First-principles data

Calculations on As3GaIn3P (P4/mmm, #123) with PBEsol yield an electronic density of states near the Fermi level (within about 0.4 eV) of 0.499 states/eV per atom.
Calculations on AsRhZr (P31m, #157) with r2SCAN (remark: doubtful: the average over energy may be far from the value at the Fermi level itself, and can even change the other way) yield an electronic density of states near the Fermi level (within about 0.4 eV) of 0.501 states/eV per atom.
With r2SCAN, we obtain for the point defect Ir_Ge[0] (site 3 of 3) in Ge4Ir3La2Rh (P-4m2, #115) (simulation box of 30 atoms) an electronic density of states near the Fermi level (within about 0.4 eV) of 0.507 states/eV per atom.
With rVV10, we obtain for Nb3ReSe8 (Cm, #8) an electronic density of states near the Fermi level (within about 0.4 eV) of 0.442 states/eV per atom, a spin polarization around the Fermi energy of -1.04 % and a maximum atom-resolved spin moment of 0.295 Bohr magnetons.
With HSE03, we obtain for the point defect v_Ir[0] in Al3IrRh2 (P4/mmm, #123) (simulation box of 24 atoms) an electronic density of states near the Fermi level (within about 0.4 eV) of 0.244 states/eV per atom.
Calculations on the point defect Sb_Si in CCr2Si2Y2 (C2/m, #12) (substituted fraction x = 1/8) with HSEsol yield an electronic density of states near the Fermi level (within about 0.4 eV) of 0.326 states/eV per atom.
With HSE06, we obtain for a neutral La vacancy (8-fold site) in La3In3Ga (P-1) (28-atom cell) an electronic density of states near the Fermi level (within about 0.4 eV) of 0.651 states/eV per atom.
Calculations on Si substituting for Ga in Sc6InGa (P4/mmm) (1 in 4) with r2SCAN yield an electronic density of states near the Fermi level (within about 0.4 eV) of 1.327 states/eV per atom.
With AM05, we obtain for eta-carbide-type Cu2OTi4 an electronic density of states near the Fermi level (within about 0.4 eV) of 0.964 states/eV per atom, a spin polarization around the Fermi energy of -0.80 % and a maximum atom-resolved spin moment of 0.050 Bohr magnetons.
With rVV10, we obtain for Pt3S5Se5Ti2 (P3m1, #156) an electronic density of states near the Fermi level (within about 0.4 eV) of 0.339 states/eV per atom.
Calculations on the point defect v_Rh[0] in MgO8Rh3Zn2 (R-3m, #166) (simulation box of 28 atoms) with r2SCAN yield an electronic density of states near the Fermi level (within about 0.4 eV) of 0.524 states/eV per atom.
With PBEsol, we obtain for the point defect v_W[0] (next to 2 Ge and 8 Si) in GeSi3W2 (P21/m, #11) (simulation box of 24 atoms) an electronic density of states near the Fermi level (within about 0.4 eV) of 0.152 states/eV per atom.
Calculations on Ba5In8La2Sr (I4/mmm, #139) with HSE06 yield an electronic density of states near the Fermi level (within about 0.4 eV) of 0.537 states/eV per atom.
With r2SCAN+SOC, we obtain for Ti6TaSiC4 (P-6m2) an electronic density of states near the Fermi level (within about 0.4 eV) of 0.443 states/eV per atom.
Calculations on the point defect Ir_Ti in MoSi2-type PdTi2 (substituted fraction x = 1/18) with r2SCAN+SOC yield an electronic density of states near the Fermi level (within about 0.4 eV) of 0.796 states/eV per atom.
With PBEsol, we obtain for the point defect v_Zr[0] (11-fold site) in SnZn2Zr5 (Fmmm, #69) (simulation box of 32 atoms) an electronic density of states near the Fermi level (within about 0.4 eV) of 1.253 states/eV per atom.
Calculations on MgO4Ru (P2/c, #13) with AM05 yield an electronic density of states near the Fermi level (within about 0.4 eV) of 0.616 states/eV per atom.
With rMS-RPBEl, we obtain for the point defect Ga_Si (site 3 of 5) in C5Ge2Si5 (P3m1, #156) (substituted fraction x = 1/20) an electronic density of states near the Fermi level (within about 0.4 eV) of 0.106 states/eV per atom.
Calculations on MoN4TaW2 (P-6m2, #187) with rMS-RPBEl yield an electronic density of states near the Fermi level (within about 0.4 eV) of 0.306 states/eV per atom.
Calculations on the point defect Al_Hf[0] in Al3Hf2Ti2 (Cmmm, #65) (simulation box of 28 atoms) with mBEEF yield an electronic density of states near the Fermi level (within about 0.4 eV) of 0.619 states/eV per atom.
Calculations on Si3Sr2 (Cmcm, #63) with GAM yield an electronic density of states near the Fermi level (within about 0.4 eV) of 0.489 states/eV per atom.
With HISS, we obtain for the point defect O_i[0] in Cu7Pt5 (C2/m, #12) (simulation box of 36 atoms) an electronic density of states near the Fermi level (within about 0.4 eV) of 0.316 states/eV per atom.
With PBEsol, we obtain for CdGe2Mn3 (P6/mmm, #191) an electronic density of states near the Fermi level (within about 0.4 eV) of 0.735 states/eV per atom, a spin polarization around the Fermi energy of -23.74 %, a Hill shear modulus of 63.17 GPa, a modulus of elasticity (Hill average) of 159.7 GPa, a C11 of 180.4 GPa and a C12 of 47.60 GPa.
With r2SCAN, we obtain for the point defect Sn_W in WGe2 (tungsten digermanide) (I4/mmm, #139) (substituted fraction x = 1/9) an electronic density of states near the Fermi level (within about 0.4 eV) of 0.289 states/eV per atom.
Calculations on the point defect Sb_Si (next to 3 Hf and 6 Pt) in Hf3Pt4Si4 (C2/m, #12) (substituted fraction x = 1/12) with HSE06 yield an electronic density of states near the Fermi level (within about 0.4 eV) of 0.238 states/eV per atom.
With r2SCAN, we obtain for a neutral Ga vacancy (site 1 of 2) in MgGa3 (I4/mmm) (36-atom cell) an electronic density of states near the Fermi level (within about 0.4 eV) of 0.358 states/eV per atom.
Calculations on the point defect Ga_Pt (next to 6 Se) in Pt2S3Se5Sn2 (P3m1, #156) (substituted fraction x = 1/6) with LDA yield an electronic density of states near the Fermi level (within about 0.4 eV) of 0.240 states/eV per atom.
Calculations on the point defect Co_Ni in Fe4MnNi2Pt3 (C2/m, #12) (substituted fraction x = 1/6) with BEEF-vdW (remark: doubtful: the result may owe much to the strain of another method's geometry) yield an electronic density of states near the Fermi level (within about 0.4 eV) of 0.822 states/eV per atom, a spin polarization around the Fermi energy of -51.07 %, a total magnetic moment per cell of 54.03 Bohr magnetons and a maximum atom-resolved spin moment of 3.482 Bohr magnetons.
With PBEsol, we obtain for FeCu4Se2S2 (Fmm2) an electronic density of states near the Fermi level (within about 0.4 eV) of 0.421 states/eV per atom, a spin polarization around the Fermi energy of 29.35 %, a maximum atom-resolved spin moment of 2.929 Bohr magnetons and a mixing energy relative to FeCu4S4 and FeCu4Se4 in the I-42m structure of 3.291 meV/atom.
Calculations on Al substituting for Co in Nb2CoSi2 (C2/m) (1 in 6) with HSE06 yield an electronic density of states near the Fermi level (within about 0.4 eV) of 0.337 states/eV per atom.
Calculations on Ba4C4BrCl (C2) with HSE06 (remark: doubtful: the average over energy may be far from the value at the Fermi level itself, and can even change the other way) yield an electronic density of states near the Fermi level (within about 0.4 eV) of 0.323 states/eV per atom.
With TM, we obtain for Al3B2N4P (Imm2, #44) an electronic density of states near the Fermi level (within about 0.4 eV) of 0.086 states/eV per atom.